Calculated properties

DFT-HSE06 predicts that CuYSe2 (P3m1) has a volume of 23.4 Å3/atom.

DFT-HSE06 gives SiSb4Te7 (P-3m1) a computed largest gap near EF of 0.542 eV and a computed highest occupied to lowest unoccupied eigenvalue gap of 0.542 eV.

HSE06@PBE gives the (110) surface of antifluorite Li2S (Fm-3m) (4.0 Å film) an electron affinity χ of 1.61 eV.

DFT-PBEsol predicts that Ga2Pd2YBa (P-3m1) has a bulk modulus of 64 GPa.

DFT-PBEsol predicts that a Co_Ru^{0} center (next to 4 Al, 1 Co, 4 Nb and 5 Ru) in AlCoRuNb (P4mm) (48-atom cell) (remark: not the ground state) has a density of states within about 0.4 eV of the Fermi energy of 0.675 states/eV per atom, a spin polarisation in the vicinity of the Fermi level of 1.57 %, a total spin moment ms of the cell of 8.219 μB and a highest spin moment of any atom of 1.412 μB.

rev-vdW-DF2 gives a Cl_Te center (next to 3 As) in Ge2As2Te5 (P-3m1) (5% Cl) a computed largest gap near EF of 0.277 eV and a computed highest occupied to lowest unoccupied eigenvalue gap of 0.000 eV.

r²SCAN+SOC predicts that the (110) surface plane of ZnRhRuTi (P4mm) (4.3 Å film) (remark: doubtful) has a density of states within about 0.2 eV of the Fermi energy of 1.175 states/eV per atom.

DFT-PBEsol gives AlPt6Y2 (C2/m) a Debye temperature from elastic constants of 266.5 K.

DFT (LDA) predicts that an As_N center (next to 2 Al, 3 In and 1 Sc) in ordered Sc0.25In0.5Al0.25N (P2/m) (1 in 16) (remark: doubtful: it includes the strain energy of another functional's geometry) has a ΔE_sub of 3.80 eV.

r²SCAN+SOC gives a Te_i^{0} center in ZnY8Te4Se3 (R-3m) (32-atom cell, from the pure elements) (remark: doubtful: it includes the strain energy of another functional's geometry) a ΔEf of 1.22 eV.

PET-MAD-S 1.6+D3(BJ) (machine-learned potential) predicts that Ga6Cu2AsP3Te4 (Fmm2) has a volume of 23.5 Å3/atom.

BLYP predicts that RbKScSbTe4 (P2/m) has a computed VBM–CBM gap of 1.22 eV.

DFT-PBEsol gives the (111) surface of AuAg3In8 (Pm-3m) (3.8 Å film) a computed VBM–CBM gap of 0.00 eV.

r²SCAN+SOC predicts that a Hf_Ti^{0} center in Zn3Ti2Hf (P4/mmm) (24-atom cell, from the pure elements) has a ΔEf of 0.07 eV.

r²SCAN+D3(BJ) predicts that a Se_Pt^{0} center (site 3 of 4) in ordered PtSe1.5Te0.5 (P3m1) (36-atom cell) has a density of states within about 0.4 eV of the Fermi energy of 0.268 states/eV per atom.

DFT-r2SCAN gives ordered InAs0.5Sb0.5 (I-42d) a volume of 31.7 Å3/atom.